Simulation summary

According to r2SCAN+rVV10, Ba5GaAt5 in C2/m has an EFG Vzz (Ga) of 2.23 ×10²¹ V/m², an electric field gradient asymmetry η at the gallium nucleus of 0.39, a Ga quadrupolar coupling constant CQ (absolute value) of 9.22 MHz and a max. NQR freq. (Ga) of 4.73 MHz.
According to r2SCAN meta-GGA, Cs2AuF6 in C2/m has a ΔEf of -2.08 eV atom⁻¹.